Calculated properties

## gaseous SbCl3(SMe2)⁻, doublet, anion of: trichloro(dimethyl sulfide)antimony
ωB97X-D3(BJ) results
max. bond angle Cl-Sb-S: 164 °